Simulation summary

Task: estimate the DFT (r2SCAN) result for a tetragonal Rh2CeB2C(100) slab [I4/mmm, no. 139] (5.7 Å thick film).
Answer: work function Φ 4.0 eV

Q: What does r2SCAN+rVV10 give for a tetragonal CoMnBaP2(100) slab [I-4m2, no. 119] (3.8 Å thick film)?
A: The work function Φ is 3.9 eV.

Task: estimate the DFT (r2SCAN) result for the (10-11) surface of W6Ni7 [R-3m] (4.0 Å film).
Answer: work function Φ 4.6 eV

Task: estimate the DFT (PBEsol) result for a tetragonal WNb2Si2(101) slab [P4/mbm, no. 127] (9.3 Å thick film).
Answer: work function Φ 4.1 eV

Q: What does DFT (r2SCAN) give for a tetragonal Zn5Hf4Sc(110) slab [P4/mmm, no. 123] (4.6 Å thick film)?
A: The work function Φ is 4.1 eV.

Q: What does hybrid DFT (HSE06) give for a cubic Ga12Mg(001) slab [Im-3, no. 204] (11.6 Å thick film)?
A: The work function Φ is 4.2 eV.

Q: What does DFT (PBEsol) give for a tetragonal RuW4V5(110) slab [P4/mmm, no. 123] (8.6 Å thick film)?
A: The work function Φ is 4.8 eV.

Task: estimate the DFT (LDA) result for the (001) surface plane of orthorhombic dinickel boride (Ni2B) [Pnma, no. 62] (12.5 Å thick film).
Answer: work function Φ 5.2 eV

Q: What does DFT (r2SCAN) give for a tetragonal GaAu2MgBa(100) slab [I-4m2, no. 119] (6.6 Å thick film)?
A: The work function Φ is 3.2 eV.

Task: estimate the DFT (r2SCAN) result for a monoclinic VCsS2(100) slab [C2/c, no. 15] (10.2 Å thick film).
Answer: work function Φ 3.1 eV

Task: estimate the DFT (LDA) result for a tetragonal Pt2FeTi(100) slab [I4/mmm, no. 139] (7.7 Å thick film) (remark: doubtful).
Answer: work function Φ 4.9 eV

Q: What does DFT (PBEsol) give for the (11-20) surface of Hf2CSb [P63/mmc] (8.4 Å film)?
A: The work function Φ is 4.1 eV.